Computed values

[HSE06] baddeleyite (ZrO2), vacancy on the Zr sublattice (V_Zr), charge -3, spin 1/2, about C1 symmetry, nucleus: Zr with 7 O at 2.04 to 2.29 Å, 2.06 Å from the atom with the most spin (remark: this charge is never the stable one; the isotropic part lacks core polarization): axial hyperfine parameter b of ⁹¹Zr (defined by A∥ = a + 2b) = -1.60 MHz